| Crystal | Space group | System | Method | Remark | Result | experiment |
|---|---|---|---|---|---|---|
| α-SnS | Pnma | +1.6% biaxial strain in the (001) plane, other dimensions held | HSE06 hybrid DFT | - | calculated band gap 1.68 eV | unstrained SnS (orthorhombic, Pnma): band gap 1.08 eV (single crystal, 300 K, indirect, optical absorption) |
| Ga$_{5}$AlAs$_{4}$Sb$_{2}$ | No. 156 | -1.2% biaxial strain parallel to (0001) | N12 | - | energy relative to the unstrained cell 3.607 meV/atom; mean in-plane stress, positive in tension -1.829 GPa | - |
| Ag$_{9}$Au | No. 83 | - | SevenNet-0 (machine-learned potential) | - | shear modulus (Hill average) 15.07 GPa; Young's modulus (Hill average) 42.93 GPa; elastic constant C11 111.4 GPa; elastic constant C12 84.54 GPa; elastic constant C13 87.57 GPa; elastic constant C33 108.4 GPa | - |
| Ti$_{2}$VMoC$_{4}$ | No. 12 | - | PET-OMat-S (machine-learned potential) | - | shear modulus (Hill average) 182.2 GPa; Young's modulus (Hill average) 448.5 GPa; Poisson's ratio (Hill average) 0.231; longitudinal speed of sound in a polycrystal 9.241 km/s; transverse speed of sound in a polycrystal 5.467 km/s; elastic Debye temperature 839.8 K | - |
| SrCaSb4O8 | Cm | - | DD-RSH-CAM | - | calculated smallest direct gap 5.098 eV; median energy of the optical transitions 9.127 eV | - |
| NbNi4Al | F-43m | - | HSE06 hybrid DFT | - | bulk modulus 210 GPa | - |
| GaAlPSb | No. 156 | - | PET-MAD-S 1.6 (machine-learned potential) | - | volume 24.8 Å³ per atom | - |
| C$_{8}$H$_{6}$I$_{4}$ | No. 2 | pressure: 4.5 GPa | HSE06+D3(BJ) | - | calculated band gap 2.83 eV | - |
| Cs$_{2}$Ca$_{2}$PAs | No. 99 | in the Cs$_{2}$Sr$_{2}$PAs lattice | MACE-MPA-0 (machine-learned potential) | - | bulk modulus 11 GPa | - |
| MgSn$_{3}$Zn$_{2}$O$_{6}$ | No. 35 | - | r²SCAN+D3(BJ) | - | hole mass (harmonic mean over directions) 0.720 m_e | - |
| Fe6O | P-31m | - | HSE06 hybrid DFT | - | calculated band gap 0.00 eV | - |
| HfTaNb | P3m1 | - | MS1 | - | formation energy 0.05 eV per atom | - |
| NaClF$_{6}$ | No. 148 | - | HSE06 hybrid DFT | - | calculated smallest direct gap 4.214 eV; median energy of the optical transitions 8.496 eV | - |
| H3CdSI3 | P1 | - | B1WC | - | calculated smallest direct gap 3.078 eV | - |
| CaMgTi$_{4}$O$_{10}$ | No. 38 | - | DFT-LDA | - | calculated band gap 2.78 eV | - |
| Ir$_{4}$CoAl$_{5}$ | No. 123 | -1.2% biaxial strain parallel to (001) | GGA-PBEsol | - | density of states within about 0.2 eV of the Fermi level 0.315 states/eV per atom; energy relative to the unstrained cell 5.013 meV/atom; mean in-plane stress, positive in tension -4.298 GPa; spin polarisation near the Fermi level 10.32 % | - |
| Ti$_{2}$Ni$_{2}$SiGe | No. 11 | - | GGA-PBEsol | doubtful: the average over energy may be far from the value at the Fermi level itself, and can even change the other way | density of states within about 0.4 eV of the Fermi level 0.534 states/eV per atom | - |
| SnTiBr6 | Fm-3m | - | optB86b-vdW | - | hole mass (harmonic mean over directions) 0.313 m_e | - |
| Li3MgO | Pm-3m | - | HSEsol+SOC | - | lowest optical phonon at the zone centre (negative if imaginary) 159.0 cm⁻¹ | - |
| InGa$_{2}$Sb$_{3}$N$_{6}$ | No. 38 | - | r²SCAN-L | - | calculated band gap 0.00 eV | - |
| Hf$_{3}$ZrRu$_{4}$ | No. 12 | - | BLYP | - | density of states within about 0.4 eV of the Fermi level 0.347 states/eV per atom | - |
| Mn$_{2}$Co$_{3}$PtNi$_{2}$ | No. 25 | - | GGA-PBEsol | - | density of states within about 0.2 eV of the Fermi level 1.436 states/eV per atom; spin polarisation near the Fermi level 47.83 %; shear modulus (Hill average) 124.4 GPa; Young's modulus (Hill average) 317.5 GPa; largest spin moment on one atom 2.602 μB; Poisson's ratio (Hill average) 0.276 | - |
| Mg$_{4}$Mo$_{3}$WN$_{8}$ | No. 44 | -1% biaxial strain parallel to (001) | GGA-PBEsol | - | calculated smallest direct gap 1.545 eV | - |
| Ca$_{3}$Al$_{2}$P$_{4}$ | No. 15 | - | PBEsol+D3(BJ) | doubtful: it includes the strain energy of another functional's geometry | formation energy -1.02 eV per atom | - |